Computed values

Compound & Symmetry & System & Method & E$_{form}$ [eV] \\
\hline
Mg4Ga2N & I41/amd & neutral N vacancy, N-rich & DFT (r2SCAN) & 2.70 \\
rhombohedral Mn$_{2}$FeCr$_{3}$O$_{8}$ & R-3m & neutral oxygen vacancy, oxygen-rich environment & r2SCAN+U & 5.35 \\
PbTi2SnO6 & Amm2 & neutral O vacancy, O-rich & r2SCAN+U & 5.36 \\
monoclinic CsBiO$_{2}$ & C2/c & neutral oxygen vacancy, oxygen-rich environment & DFT (r2SCAN) & 3.28 \\
monoclinic Ca$_{2}$Ti$_{3}$O$_{8}$ & C2/m & neutral oxygen vacancy, oxygen-rich environment & DFT (r2SCAN) & 6.00 \\
Ag2W2O7 & P-1 & neutral O vacancy, O-rich & DFT (r2SCAN) & 3.99 \\
tetragonal Cs$_{4}$RhO$_{5}$ & I4 & neutral oxygen vacancy, oxygen-rich environment & DFT (r2SCAN) & 0.76 \\
CuPtAsSe2 & Cmc21 & neutral Cu vacancy, Cu-rich & DFT (r2SCAN) & 0.45 \\
CuPdAsSe2 & P21/c & neutral Se vacancy, Se-rich & DFT (r2SCAN) & 1.03 \\
CaHo2ZrN4 & Fmm2 & neutral N vacancy, N-rich & DFT (r2SCAN) & 3.46 \\
orthorhombic Hf$_{4}$NiN$_{2}$ & Cmcm & neutral nitrogen vacancy, nitrogen-rich environment & DFT (r2SCAN) & 4.28 \\
Ti5Sn2N3 & R-3m & neutral N vacancy, N-rich & DFT (r2SCAN) & 3.19 \\
orthorhombic cadmium pyroantimonate & Imma & neutral oxygen vacancy, oxygen-rich environment & DFT (r2SCAN) & 3.33 \\
monoclinic ScZr$_{4}$N$_{6}$ & C2/m & neutral nitrogen vacancy, nitrogen-rich environment & DFT (r2SCAN) & 3.75 \\
CuHf4N3 & R-3m & neutral N vacancy, N-rich & DFT (r2SCAN) & 3.63 \\
Pr2CuAg & P4/mmm & neutral Cu vacancy, Cu-rich & DFT (r2SCAN) & 0.81 \\
monoclinic Ag$_{4}$CdGe$_{2}$S$_{7}$ & Cc & neutral cadmium vacancy, cadmium-rich environment & DFT (r2SCAN) & 2.92 \\
tetragonal Mg$_{2}$HgCdTe$_{4}$ & I-42m & neutral cadmium vacancy, cadmium-rich environment & r2SCAN+rVV10 & 2.78 \\
MgCr2O4 & Fd-3m & neutral O vacancy, O-rich & r2SCAN+U & 5.89 \\
rhombohedral Sc$_{4}$Pt$_{3}$Ga & R-3m & neutral gallium vacancy, gallium-rich environment & DFT (r2SCAN) & 1.13 \\
cubic MnSc$_{2}$O$_{4}$ & Fd-3m & neutral oxygen vacancy, oxygen-rich environment & r2SCAN+U & 6.76 \\
monoclinic Cs$_{3}$Bi$_{7}$Se$_{12}$ & Cm & neutral selenium vacancy, selenium-rich environment & r2SCAN+rVV10 & 1.91 \\
orthorhombic magnesium orthoarsenate & Cmce & neutral oxygen vacancy, oxygen-rich environment & r2SCAN+U & 3.10 \\
orthorhombic K$_{2}$TeSe$_{2}$ & Cmc2$_{1}$ & neutral tellurium vacancy, tellurium-rich environment & r2SCAN+rVV10 & 1.15 \\